First-principles data

With SOGGA, we obtain for a (11-20)-oriented rhombohedral Hf2CSb surface (R-3m) (thickness t = 10.1 Å) an electron work function of 4.05 eV.
With DFT-HSE06, we obtain for a (11-20)-oriented rhombohedral intermetallic Ag2Cu5 surface (R-3m) (thickness t = 4.0 Å) an electron work function of 4.18 eV.